| Formula | Case | Theory | Remark | E − E_Pca2_1 [meV per formula unit] |
|---|---|---|---|---|
| Ca,Mo co-doped antipolar orthorhombic Pbca HfO₂ with 3.12% Ca and 3.12% Mo on the cation sites | relaxed lattice parameters and positions (zero stress), one Hf₃₀CaMoO₆₄ SQS, no configurational averaging | r2SCAN+rVV10 | not checked against measurements | -20.1 |